- AgNi4Sn intermetallic in No. 216: PBEsol volume 13.0 A^3/atom
- MgIn2GeN4 in I-42m, -1% biaxial strain in the (100) plane: LDA calculated direct gap E_g,dir 0.961 eV
- Pb2SiGe2C in No. 156: HSE06 B_0 63 GPa
- ZrRhPt in P63/mmc: HSE06 volume 16.4 A^3/atom
- BaPtCuZn intermetallic in No. 160: HSE06 average DOS within approximately ±0.2 eV of the Fermi level 0.356 states/eV per atom
- ZrNiCdAl intermetallic in No. 187: r²SCAN+rVV10 formation enthalpy -0.26 eV per atom
- BiSb3O6 in Pc: r2SCAN average high-frequency dielectric constant 4.881, static refractive index n(0) averaged over directions 2.209
- tin aluminum niobium oxide Sn2AlNbO6 in No. 25, on the lattice of Pb2AlNbO6: HSE06 mean distance to the closest neighbouring atom 1.950 Å, average nearest-neighbor distance at the 11-coordinate Sn site 2.754 Å
- BaSnSb2O8 in No. 164: PBEsol lowest zone-centre optic mode frequency (negative when imaginary) -102.5 1/cm, average high-frequency dielectric constant 3.795, static refractive index n(0) averaged over directions 1.948
- Ag2Al intermetallic in No. 15, on the lattice of Ag2In: LDA average DOS within approximately ±0.2 eV of the Fermi level 0.329 states/eV per atom
- HfTe2 in P63mc, -1% biaxial strain in the (0001) plane: r²SCAN+rVV10 calculated band-gap energy 0.00 eV
- strontium silver tin silicide SrAg2SnSi in No. 107: HSE06 calculated band-gap energy 0.00 eV